With PBEsol, we obtain for a sheet of ScSbSeTe2 (remark: doubtful) an ionization energy of 5.71 eV.
With PBE, we obtain for a sheet of Cr2ICl2Br3 an ionization energy of 6.22 eV.